Computed values

formula	space group	method	remark	bulk modulus B [GPa]
BaLaAs	Fmmm	PBEsol	doubtful: it relaxed to a cell whose proportions differ from the given one's by over 8%	38
Ru6TiTa	Pmm2	SevenNet-0 (machine-learned potential)	-	250
BiMnCa2O6	C2/m	PBEsol	not the ground state	143
Hf2Ir2CoNiAlGa	I212121	MACE-MPA-0 (machine-learned potential)	doubtful: it relaxed to a cell whose proportions differ from the given one's by over 8%	198
Al2B5N7	R3m	PBEsol	-	297
MgAs4	P21/c	PET-OMat-S (machine-learned potential)	-	43
Ga2AuLa	Cmcm	HSE06	-	85
Ag2In2SeTe3	C2	PET-OMAD-S+D3(BJ) (machine-learned potential)	-	47